| crystal | symmetry | case | theory | remark | result |
|---|---|---|---|---|---|
| B1-TiN(111)/fcc-Al(111) interface with N-terminated TiN | - | bottom-to-top order, ≤3% strain, close-packed directions aligned | r²SCAN | an idealized interface | net Bader charge per area of the lower TiN -20.6 e/nm²; net Bader charge per area of the upper Al 20.6 e/nm² |
| Al(100) + 6.3 H/nm² (adsorbed on the bare surface) | - | in-plane supercell area: 1.27 nm2 | r2SCAN+rVV10 | from a provisional projection | mean ICOHP of the intact back bonds to Al before the modification (surface Al bonded to 1 H of the added atoms) -2.06 eV; mean ICOHP of the intact back bonds to Al after the modification (surface Al bonded to 1 H of the added atoms) -1.93 eV |
| isolated neutral Ge–Xe diatomic system | - | lowest-lying state found, taken as positive with the positive pole at Xe | scalar-relativistic r2SCAN | - | dipole moment (0.7 Å apart) 0.81 D; dipole moment (0.8 Å apart) 0.78 D; dipole moment (0.9 Å apart) 1.61 D; dipole moment (1 Å apart) 2.37 D; dipole moment (1.1 Å apart) 2.90 D; dipole moment (1.2 Å apart) 3.24 D |
| Ir | Fm-3m | C trapped at a vacancy, C next to 5 Ir, including the vacancy's formation, C taken from CH4 with release of H2 | r²SCAN | not checked against measurements | solution energy (without zero-point energy) 4.62 eV; solution energy (with zero-point energy) 4.06 eV |
| reaction [Ga(H<sub>2</sub>O)<sub>6</sub>]³⁺ + CH<sub>3</sub>O<sub>3</sub>S⁻ ⇌ [Ga(CH<sub>3</sub>O<sub>3</sub>S)(H<sub>2</sub>O)<sub>5</sub>]²⁺ + H<sub>2</sub>O in aqueous solution | - | ligand, in any protonation state: methanesulfonate | r2SCAN-D4/SMD//B3LYP-D4 with no outer waters | the same calculation in ωB97M-V/SMD missed its lab check; the method's mean absolute error on like measurements is 8.8 log units | log10 of the binding constant at 25 °C 5.1 |
| N on Sb's site in free-standing monolayer antimonene (buckled honeycomb) | - | - | dielectric-dependent range-separated hybrid r2SCAN | - | most stable charge with Fermi level in mid gap 0.00 e; highest stable charge 0.00 e; lowest stable charge -1 e |
| amorphous Ga<sub>2</sub>O<sub>3</sub> | - | Ga atom (bonded to 5 O; 3.14 Å from the defect) at interstitial H (charge -1; as H on metal; nearest metals Ga at 1.5 Å, Ga at 2.7 Å, Ga at 2.9 Å, Ga at 3.1 Å and Ga at 3.4 Å) | r²SCAN | not checked against measurements; a learned potential made the glass; usually not the lowest form at this charge; without the cell's charged background, about 0.2 eV higher per unit of positive charge; with the core hole its sign may differ | initial-state Ga 1s binding-energy shift (relative to its element's mean in the defect-free film) -0.18 eV; initial-state Ga 1s binding-energy shift (relative to the same atom without the defect) -0.01 eV |
| Ru(0001) (clean surface) | - | tricarbonyl(trimethylenemethane)ruthenium adsorbed on a full inhibitor layer of pyridine (bound by pyridine → pyridine*; 2.5 per nm²), less one molecule per cell,, 1.57 nm² periodic slab model | r2SCAN+rVV10 | - | shortest distance from the molecule's C to the surface's Ru 2.03 Å; height of the precursor's Ru above the undisturbed layer's top heavy atom 0.2 Å; net Bader charge of the adsorbed molecule -1.48 e |
| Si | Fd-3m | Fe on Si's site at the perfect screw dislocation, Burgers vector 1/2⟨110⟩, line along ⟨110⟩, core structure: glide set, reconstructed with a double period, one defect per 15.4 Å of line | r²SCAN | this method missed its lab check | binding energy to the dislocation (positive if they attract, Fermi level 0.21 eV above the valence band) 1.39 eV; binding energy to the dislocation (positive if they attract, Fermi level 0.57 eV above the valence band) 1.17 eV |
| Si(001)-(2×1) with H on the surrounding sites and one subsurface Sb atom right under the reaction site | - | reaction SiH2Cl2(g) → SiH2Cl* + Cl* (dissociative adsorption) at the two atoms of one dimer (bare Si and bare Si), 2.36 nm² simulation cell | r2SCAN+rVV10 | - | length of the new Si-Si bond in the product 2.33 Å; length of the new Cl-Si bond in the product 2.09 Å |
| the gas-phase reaction Zr(CH3O)(MeCp)2(CH3) → Zr(cyclo[C(CH2)CHCHCHCH])(MeCp)(CH3) + CH3OH | - | - | transition-state theory on ωB97M(2)//PBE0-D3(BJ) with Lindemann falloff | the same calculation in ωB97M-V missed its lab check on main-group rates; the saddle lies below the separated products | log10 of the rate constant in s⁻¹ (300 °C, in 100 Pa of N2) -5.2 |
| hydrogenated amorphous carbon (a-C:H) with 36% H (modelled as C96H54) | - | one NH3 molecule, at one cell's lowest site, centred 2.31 Å from the nearest atom of the undisturbed glass, closest contact H to H 2.04 Å | r2SCAN on r2SCAN+rVV10 geometries | not checked against measurements; the glass is a bond-switching model; for the intact gas, which may also react with the glass | solution energy (from the free gas, negative if bound) -0.11 eV |
| a regular O atom near the interface of amorphous Al2O3 on amorphous InGaZn4O7 | - | 2.1 Å into the amorphous Al2O3 from interface 2, total charge +1, reaction: O-H → H on another O, sought towards the channel's middle | r2SCAN + harmonic transition-state theory | one path at one site in one model; the products have a lower arrangement; only H's modes are counted; no tunnelling; not checked against measurements | kinetic isotope effect on the reverse rate, hydrogen over deuterium (at 125 °C) 3.6; kinetic isotope effect on the reverse rate, hydrogen over deuterium (at 400 °C) 2.3 |
| normal spinel magnesium aluminum oxide | - | substitutional Na on the Mg site, best-case growth conditions for incorporation, μ_Na = -2.44 eV and μ_Mg = -5.14 eV with the elemental standard states as zero | r2SCAN with HSE06 band edges + a polaron self-interaction correction | not checked against measurements | formation energy with Fermi level at valence band top (charge 0) 2.20 eV |
| amorphous In<sub>2</sub>O<sub>3</sub> | - | In atom (bonded to 6 O; 3.35 Å from the defect) at an O vacancy holding one H (charge +1; as H on metal; the missing O was bonded to 3 In; nearest metals In at 1.6 Å, In at 2.2 Å, In at 2.4 Å, In at 3.1 Å and In at 3.8 Å) | HSE06 on r2SCAN geometries | such values missed their lab check, which had only other elements; a learned potential made the glass; includes a lasting rearrangement of the glass | quadrupole coupling C_Q of ¹¹⁵In 245 MHz |
| hydroxylated monoclinic ZrO<sub>2</sub>(-111) facet bearing 4.5 bridging OH groups per square nanometer | - | reaction O-[C4H12NSi]* + MoO2Cl2 → O-MoOCl2(O[C4H12NSi])* at a full inhibitor layer of bis(dimethylamino)dimethylsilane (bound by SiMe2(NMe2)2 + H* → SiC4H12N* + C2H7N; 2.3 per nm²), 1.33 nm² periodic slab model | r2SCAN+rVV10 | not checked against measurements; the reference layer relaxed to a lower form | reaction energy (from the separated reactants to the adsorbed products) 0.12 eV |
| interstitial H in the Si<sub>4</sub>O<sub>5</sub>N<sub>2</sub>/Si(001) interface region | - | 0.5 Å deep in the amorphous Si<sub>4</sub>O<sub>5</sub>N<sub>2</sub> measured from interface #1, number of Si bonds 1 for charge +1 e and 1 for charge -1 e | TASK | one site in one model; includes a wider rearrangement of the stack; a lower state of another sort isn't counted; the H stays a proton, with its electrons on the stack's own atoms; not converged with the cell's size; the same calculation in HSE06 missed its lab check | effective correlation energy U (charge 0) -1.33 eV |
| reaction TaH3(Cp)* → TaH3* + (Cp)* on Si-terminated TaSi2(10-12) | - | - | optB88-vdW//rev-vdW-DF2 | this method puts whole depositions too far uphill; the surface itself rearranges | reaction energy (each species adsorbed separately) 1.39 eV |
| alpha-aluminum oxide | - | substitutional Pd on the Al site, total magnetic moment 2 μB for q = -1 and 1 μB for q = -2 | r²SCAN | such energies were too low in their lab check | vertical emission energy if radiative (electron capture at charge -1) 0.59 eV; vertical photoionization energy (electron release from charge -2) 3.50 eV; vertical emission energy if radiative (hole capture at charge -2) 3.65 eV; vertical photoionization energy (hole release from charge -1) 6.56 eV |
| C11b MoSi2(110) / about 10 Å of melt-quenched TiN / C11b MoSi2(110) junction | - | ground state among 3 small samples only, first-named layer at the bottom, close-packed rows parallel across the stack | RPBE | the same calculation in r2SCAN missed its lab check; a learned potential made the glass | rigid work of separation (at the weakest rigid cut) 2.22 J/m²; relaxed work of separation (at the weakest rigid cut) 1.02 J/m²; rigid work of separation (between the lower MoSi2 and the TiN) 2.93 J/m²; rigid work of separation (between the TiN and the upper MoSi2) 2.22 J/m² |
| dissociation of gaseous ScCl<sub>3</sub>(CO) into ScCl<sub>3</sub> and CO | - | - | CCSD(T)//ωB97X-D3(BJ) | not checked against measurements | bond dissociation energy at 0 K 0.73 eV |
| the second transition state in the aqueous cleavage of the Si-Si bond of SiH(OH)-Si on an edge of a ten-atom cage cut from silicon and capped with H, as on a (100) face (a cluster model of silicon) by water | - | 3 further explicit waters, in pure water, direct path with no adduct; at this point: 2 H transfers | ωB97M-V/SMD//B3LYP-D4 | - | intrinsic atomic orbital charge on the central Si 1.23 e; intrinsic atomic orbital charge on the leaving Si -0.20 e |
| gallium(III) phosphide | - | Ga self-interstitial, most stable geometry for each charge state | r²SCAN | not checked against measurements | isotropic principal value of the elastic dipole (positive if it expands the crystal) (charge +2, Fermi level at the valence band top) 12.3 eV |
| tungsten disilicide | I4/mmm, #139 | freestanding [100]-oriented nanowire, 0.57 nm in diameter,, 6 atoms per unit cell, composition W<sub>2</sub>Si<sub>4</sub>, T = 300 K, transport along the wire axis | PBEsol + non-self-consistent spin-orbit coupling on rescaled r2SCAN geometries | not checked against measurements; partly reconstructed from the ideal cut; very sensitive to the Fermi level | ballistic conductance (Fermi level shifted by -0.2 eV) 3.12 G₀; ballistic conductance (Fermi level shifted by -0.1 eV) 2.76 G₀; ballistic conductance (Fermi level shifted by +0.1 eV) 1.91 G₀; ballistic conductance (Fermi level shifted by +0.2 eV) 3.68 G₀ |